| formula | symmetry | system | functional | remark | result |
|---|---|---|---|---|---|
| Fe2Co | Fmmm | (001) surface, 17.8 Å film | PBEsol | - | mean distance to the nearest neighbour 2.402 Å; distance between the film's outermost nuclei 15.76 Å; shortest distance between two atoms 2.382 Å |
| (110)-oriented W4Ti surface | I4/m | thickness t = 5.0 Å | r²SCAN | - | mean distance to the nearest neighbour 2.554 Å; distance between the film's outermost nuclei 3.682 Å; shortest distance between two atoms 2.520 Å |
| Mn2FeGa | F-43m | (110) surface, 8.0 Å film | PBEsol | doubtful | mean distance to the nearest neighbour 2.393 Å; distance between the film's outermost nuclei 6.609 Å; shortest distance between two atoms 2.338 Å |
| LiAuS2 | C2/m | (100) surface, 13.4 Å film | HSE06 | - | mean distance to the nearest neighbour 2.390 Å; distance between the film's outermost nuclei 11.85 Å |
| (11-20)-oriented SnSrTeO6 surface | P312 | thickness t = 8.0 Å | HSE06 | - | mean distance to the nearest neighbour 1.944 Å; distance between the film's outermost nuclei 7.334 Å; shortest distance between two atoms 1.797 Å |
| CoAuF6 | P-1 | two-dimensional crystal, thickness of 3 layers | r²SCAN+rVV10 | - | mean distance to the nearest neighbour 1.869 Å; height between the outermost atoms 11.19 Å; mean spacing of the layers 4.025 Å |
| CuNiLaSi2 | - | slab cut parallel to the (100) plane, thickness t ≈ 8 Å (ordered-cell indices), Zn substitution at the outermost Cu sites | PBEsol | - | mean distance to the nearest neighbour 2.491 Å; height between the outermost atoms 6.278 Å; distance from a replaced site to the nearest atom of the rest of the film 2.406 Å |
| MgSiO3 post-perovskite | Cmcm | (110) surface, 7.7 Å film | HSE06 | - | mean distance to the nearest neighbour 1.755 Å; distance between the film's outermost nuclei 7.019 Å; shortest distance between two atoms 1.661 Å |
| (010)-oriented Sn4InSr surface | Immm | thickness t = 10.5 Å | PBEsol | - | mean distance to the nearest neighbour 3.063 Å; distance between the film's outermost nuclei 9.951 Å; shortest distance between two atoms 2.952 Å |
| (110)-oriented CdLi2Sb surface | Fm-3m | thickness t = 7.1 Å | r²SCAN | - | mean distance to the nearest neighbour 2.887 Å; distance between the film's outermost nuclei 4.915 Å; shortest distance between two atoms 2.860 Å |
| (110)-oriented Au4Si surface | I-42m | thickness t = 12.0 Å | r²SCAN | - | mean distance to the nearest neighbour 2.456 Å; distance between the film's outermost nuclei 10.90 Å; shortest distance between two atoms 2.396 Å |
| NbWSSe3 | Pmn21 | sheet, 3 layers | r²SCAN+D3(BJ) | - | mean distance to the nearest neighbour 2.476 Å; height between the outermost atoms 16.10 Å; mean spacing of the layers 6.364 Å |
| (11-20)-oriented Cu5Ag2 surface | R-3m | thickness t = 4.0 Å | r²SCAN | - | mean distance to the nearest neighbour 2.478 Å; distance between the film's outermost nuclei 2.979 Å; shortest distance between two atoms 2.340 Å |
| Sn4TeS7 | P3m1 | two-dimensional crystal, thickness of 2 layers | HSE06+D3 | - | mean distance to the nearest neighbour 2.590 Å; height between the outermost atoms 9.649 Å; mean spacing of the layers 6.339 Å |
| Rb2AgNbS4 | Fddd | (010) surface, 16.9 Å film | HSE06 | - | mean distance to the nearest neighbour 2.582 Å; distance between the film's outermost nuclei 16.11 Å; shortest distance between two atoms 2.265 Å |
| (110)-oriented PdRb2F3Cl surface | Amm2 | thickness t = 3.5 Å | HSE06 | - | mean distance to the nearest neighbour 2.215 Å; distance between the film's outermost nuclei 2.503 Å; shortest distance between two atoms 1.954 Å |
| (110)-oriented AlFe2Mo surface | Fm-3m | thickness t = 10.2 Å | PBEsol | not the ground state | mean distance to the nearest neighbour 2.431 Å; distance between the film's outermost nuclei 8.554 Å; shortest distance between two atoms 2.338 Å |
| (10-10)-oriented Ti6GeSi2 surface | P-62m | thickness t = 5.9 Å | r²SCAN | - | mean distance to the nearest neighbour 2.589 Å; distance between the film's outermost nuclei 4.392 Å; shortest distance between two atoms 2.564 Å |
| Rb4GaI5 | I4 | (110) surface, 15.9 Å film | HSE06 | - | mean distance to the nearest neighbour 3.451 Å; distance between the film's outermost nuclei 14.43 Å; shortest distance between two atoms 3.123 Å |
| (10-10)-oriented Al3RhCa2 surface | P63/mmc | thickness t = 14.4 Å | r²SCAN | - | mean distance to the nearest neighbour 2.802 Å; distance between the film's outermost nuclei 12.98 Å; shortest distance between two atoms 2.609 Å |
| (0001)-oriented Mg3Ba surface | P63/mmc | thickness t = 8.0 Å | r²SCAN | - | mean distance to the nearest neighbour 3.274 Å; distance between the film's outermost nuclei 6.110 Å; shortest distance between two atoms 3.160 Å |
| (100)-oriented CuClI surface | P-1 | thickness t = 12.0 Å | PBEsol | - | mean distance to the nearest neighbour 2.345 Å; distance between the film's outermost nuclei 10.81 Å; shortest distance between two atoms 2.209 Å |
| (100)-oriented TiScN surface | Pnma | thickness t = 8.0 Å | r²SCAN | - | mean distance to the nearest neighbour 2.100 Å; distance between the film's outermost nuclei 7.951 Å; shortest distance between two atoms 2.019 Å |
| (100)-oriented InCuAg2Se4 surface | I-42m | thickness t = 7.1 Å | r²SCAN | - | mean distance to the nearest neighbour 2.445 Å; distance between the film's outermost nuclei 6.222 Å; shortest distance between two atoms 2.364 Å |
| (10-10)-oriented Co5W surface | P-62m | thickness t = 15.1 Å | PBEsol | - | mean distance to the nearest neighbour 2.431 Å; distance between the film's outermost nuclei 13.76 Å; shortest distance between two atoms 2.370 Å |
| (100)-oriented MoTa3 surface | Pmma | thickness t = 4.6 Å | r²SCAN | - | mean distance to the nearest neighbour 2.654 Å; distance between the film's outermost nuclei 2.289 Å; shortest distance between two atoms 2.580 Å |
| (001)-oriented orthorhombic cesium permanganate surface | Pnma | thickness t = 7.9 Å | HSE06 | - | mean distance to the nearest neighbour 1.842 Å; distance between the film's outermost nuclei 7.027 Å; shortest distance between two atoms 1.570 Å |
| (11-20)-oriented In2Pd4LaMg surface | R-3m | thickness t = 6.8 Å | r²SCAN | - | mean distance to the nearest neighbour 2.732 Å; distance between the film's outermost nuclei 4.685 Å; shortest distance between two atoms 2.647 Å |
| IrPS3Se | C2/m | two-dimensional crystal, 1 monolayer | HSE06+D3 | - | mean distance to the nearest neighbour 2.132 Å; height between the outermost atoms 3.349 Å; lattice constant a 7.394 Å; lattice constant b 11.34 Å |
| (11-20)-oriented Al4AgCo2Ir surface | R-3m | thickness t = 8.4 Å | r²SCAN | - | mean distance to the nearest neighbour 2.478 Å; distance between the film's outermost nuclei 6.758 Å; shortest distance between two atoms 2.375 Å |
| (100)-oriented VMoW2O8 surface | Cmm2 | thickness t = 10.2 Å | r²SCAN | doubtful | mean distance to the nearest neighbour 1.901 Å; distance between the film's outermost nuclei 9.455 Å; shortest distance between two atoms 1.773 Å |
| (100)-oriented Al2Zn2Sr surface | I4/mmm | thickness t = 8.4 Å | r²SCAN | - | mean distance to the nearest neighbour 2.697 Å; distance between the film's outermost nuclei 6.431 Å; shortest distance between two atoms 2.506 Å |